Calculations on LiBaAl3N4 (I4/m) with r²SCAN yield an electronic dielectric permittivity ε_el (r2SCAN meta-GGA) of 4.98.

With r²SCAN, we obtain for Zn2BPN4 (I-4) an electronic dielectric permittivity ε_el (r2SCAN meta-GGA) of 5.14.

Calculations on CaYAlTiO6 (Pc) with r²SCAN yield an electronic dielectric permittivity ε_el (r2SCAN meta-GGA) of 4.50.

Calculations on HgCdSeS (No. 24) with r²SCAN yield an electronic dielectric permittivity ε_el (r2SCAN meta-GGA) of 8.53.

With r²SCAN, we obtain for BaSr2Nb6F20 (C2/c) an electronic dielectric permittivity ε_el (r2SCAN meta-GGA) of 2.75.

Calculations on TiTeO5 (P21/c) with r²SCAN yield an electronic dielectric permittivity ε_el (r2SCAN meta-GGA) of 5.09.

Calculations on Ba3Mo2O6N2 (No. 166) with r²SCAN yield an electronic dielectric permittivity ε_el (r2SCAN meta-GGA) of 3.93.

Calculations on SrAg2SiS4 (No. 23) with r²SCAN yield an electronic dielectric permittivity ε_el (r2SCAN meta-GGA) of 5.84.

With r²SCAN, we obtain for B6O3N4 (P31m) an electronic dielectric permittivity ε_el (r2SCAN meta-GGA) of 3.24.

Calculations on Li5Ag4AuSc6In4O20 (No. 12) with r²SCAN yield an electronic dielectric permittivity ε_el (r2SCAN meta-GGA) of 4.67.

With r²SCAN, we obtain for Zn12Sn12BiAs6P17 (P1) an electronic dielectric permittivity ε_el (r2SCAN meta-GGA) of 11.63.

With r²SCAN, we obtain for Mg6Ga2As2Se5 (No. 166) an electronic dielectric permittivity ε_el (r2SCAN meta-GGA) of 7.88.

With r²SCAN, we obtain for K2Ca4Si8O21 (P-1) an electronic dielectric permittivity ε_el (r2SCAN meta-GGA) of 2.54.

Calculations on MgP2 (No. 92) with r²SCAN yield an electronic dielectric permittivity ε_el (r2SCAN meta-GGA) of 6.88.

Calculations on CsNbSe2 (No. 194) with r²SCAN yield an electronic dielectric permittivity ε_el (r2SCAN meta-GGA) of 12.28.

With r²SCAN, we obtain for Al2SbP (No. 122) an electronic dielectric permittivity ε_el (r2SCAN meta-GGA) of 9.07.

Calculations on Cd13TeS12 (No. 148) with r²SCAN yield an electronic dielectric permittivity ε_el (r2SCAN meta-GGA) of 8.28.

With r²SCAN, we obtain for Zn11SnTe8Se4 (P1) an electronic dielectric permittivity ε_el (r2SCAN meta-GGA) of 8.03.

Calculations on NbVO5 (No. 62) with r²SCAN yield an electronic dielectric permittivity ε_el (r2SCAN meta-GGA) of 4.89.

Calculations on AgCu2TaTe4 (No. 111) with r²SCAN yield an electronic dielectric permittivity ε_el (r2SCAN meta-GGA) of 7.69.

With r²SCAN, we obtain for Zn2SF2 (P42/nmc) an electronic dielectric permittivity ε_el (r2SCAN meta-GGA) of 3.76.

Calculations on Rb3Sc2AlF12 (No. 2) with r²SCAN yield an electronic dielectric permittivity ε_el (r2SCAN meta-GGA) of 2.04.

Calculations on Na4CuCl5 (No. 12) with r²SCAN yield an electronic dielectric permittivity ε_el (r2SCAN meta-GGA) of 2.59.

With r²SCAN, we obtain for Cs2MgGeTe2Se2 (No. 113) an electronic dielectric permittivity ε_el (r2SCAN meta-GGA) of 5.25.

Calculations on wurtzite-derived Mg2SbN3 (No. 36) with r²SCAN yield an electronic dielectric permittivity ε_el (r2SCAN meta-GGA) of 4.97.

With r²SCAN, we obtain for BaTa2O6 (Cmcm) an electronic dielectric permittivity ε_el (r2SCAN meta-GGA) of 4.70.

Calculations on CdZn3Ga4Sb4Te4 (No. 6) with r²SCAN yield an electronic dielectric permittivity ε_el (r2SCAN meta-GGA) of 11.00.

With r²SCAN, we obtain for Sr2MgAlB3O9 (No. 176) an electronic dielectric permittivity ε_el (r2SCAN meta-GGA) of 3.00.

With r²SCAN, we obtain for potassium metagallate (KGaO2) (No. 61) an electronic dielectric permittivity ε_el (r2SCAN meta-GGA) of 2.95.

Calculations on BaLuHO2 (No. 74) with r²SCAN yield an electronic dielectric permittivity ε_el (r2SCAN meta-GGA) of 4.20.

With r²SCAN, we obtain for RbLiZnS2 (No. 119) an electronic dielectric permittivity ε_el (r2SCAN meta-GGA) of 4.13.

With r²SCAN, we obtain for SbI3Br2Cl6 (No. 2) an electronic dielectric permittivity ε_el (r2SCAN meta-GGA) of 4.57.